tetragonal rutile tin dioxide, Os substitutional on Sn ($\mathrm{Os_{Sn}}$), charge +3, spin 1/2, about D2h symmetry, nucleus: Os with 6 O at 1.85 to 1.89 Å, part of the defect and with the most spin
functional: r2SCAN on HSE06 geometries
remark: transition-metal guests' couplings missed their lab check; the orbital term is left out, and may be large; the isotropic part lacks core polarization; in a test radical the isotropic part was over 25% off the all-electron value
axial ¹⁸⁹Os hyperfine coupling b (A∥ = a + 2b): -64.8 MHz